compound; space group; system; method; result
Sr2InTaO6; P21/c; La on Sr's site; r²SCAN with HSE06 band edges; "ZPL energy for hole capture by the 0 charge state 4.98 eV; lattice reorganization energy λ (h⁺ capture, initial q = 0) 1.05 eV; mean energy of the phonons coupled to hole capture by a centre of charge 0 69 meV; lower limit on the Huang–Rhys factor for hole capture by a center of charge 0 15.1; classical hole capture barrier from the configuration coordinate diagram (initial charge 0) 3.69 eV; PL peak position for radiative hole capture by the 0 charge state 3.93 eV"
InAlTe3; No. 9; V_In center, under the most favorable growth conditions for the defect; r²SCAN+rVV10 with HSE06 band edges; energy of defect formation with the Fermi level at the gap centre 1.10 eV
Lu2Sn2O7; Fd-3m; Sn on Lu's site, in the growth that favours it most; r²SCAN with HSE06 band edges; energy of defect formation with the Fermi level at the gap centre 0.84 eV
YNiSb0.486Bi0.514; No. 216; statistically disordered mixed crystal; r2SCAN meta-GGA; "average nickel–antimony nearest-neighbour (NN) separation 2.74 angstrom; average nickel–bismuth nearest-neighbour (NN) separation 2.80 angstrom"
KNbS2; No. 194; Cl_S center; HSE06 hybrid DFT; "(+/0) thermodynamic transition level above the valence band edge 0.79 eV; (+/0) thermodynamic transition level below the conduction band edge 0.49 eV"
monoclinic HfO2; No. 14; N_O-Cu_i complex; HSE06 hybrid DFT; "metastable (4+/3+) thermodynamic transition level above the valence band edge 1.24 eV; metastable (4+/3+) thermodynamic transition level below the conduction band edge 4.45 eV; metastable (3+/2+) thermodynamic transition level above the valence band edge 1.01 eV; metastable (3+/2+) thermodynamic transition level below the conduction band edge 4.68 eV; metastable (0/−) thermodynamic transition level above the valence band edge 5.49 eV; metastable (0/−) thermodynamic transition level below the conduction band edge 0.19 eV"
tetragonal PbTeO3; -; Pb_i center; HSE06 hybrid DFT; "(4+/2+) thermodynamic transition level above the valence band edge 1.11 eV; (4+/2+) thermodynamic transition level below the conduction band edge 2.71 eV; (2+/0) thermodynamic transition level above the valence band edge 2.87 eV; (2+/0) thermodynamic transition level below the conduction band edge 0.96 eV; (0/−) thermodynamic transition level above the valence band edge 3.19 eV; (0/−) thermodynamic transition level below the conduction band edge 0.63 eV"
Ba(OH)I; Pnma; I on O's site, in the growth that favours it most; r²SCAN+rVV10 with HSE06 band edges; energy of defect formation with the Fermi level at the gap centre 3.38 eV
AgInTe2; I-42d; -; r²SCAN+rVV10; "nearest-neighbour Ag–Te distance 2.77 angstrom; nearest-neighbour In–Te distance 2.81 angstrom"
CdBe4Te5; No. 119; (001)-oriented surface, terminated by a half-occupied layer of Cd, with Te beneath, from the bulk band edges; HSE06 hybrid DFT; ionization energy 4.3 eV
ordered Hf0.5Zr0.5O2; No. 7; La_Hf-Mg_Hf complex, alloy in an ordered configuration; HSE06 hybrid DFT; "(0/−) thermodynamic transition level above the valence band edge 0.92 eV; (0/−) thermodynamic transition level below the conduction band edge 4.67 eV; (−/3−) thermodynamic transition level above the valence band edge 1.71 eV; (−/3−) thermodynamic transition level below the conduction band edge 3.87 eV"
AgCd2GaTe4; I-42m; (101) surface, ending in half a plane of Ag over Te; r²SCAN+rVV10; shift of the outer Ag atoms toward the vacuum, relative to the slab midplane -1.18 angstrom
BaSe2; No. 15; -; r²SCAN+rVV10 with HSE06 band edges; "p-type doping limit above the VBM -0.31 eV; n-type Fermi-level limit below the conduction band edge 0.15 eV"
PbSe2; Pa-3; (100) surface, ending in Se over Pb, from the bulk band edges; HSE06 hybrid DFT; ionization energy 4.3 eV
CaCuF4; No. 140; V_F^{×} center, under fluorine-rich conditions; r2SCAN meta-GGA; energy of formation 4.4 eV
BaTe2O6; Cmcm; N on O's site, site 4c at 0 0.95 0.25, in the growth that favours it most; r²SCAN with HSE06 band edges; "formation energy at the VBM for charge state +3 1.41 eV; formation energy at the VBM for charge state +2 2.68 eV; formation energy at the VBM for charge state 0 4.44 eV; formation energy at the VBM for charge state -1 5.50 eV"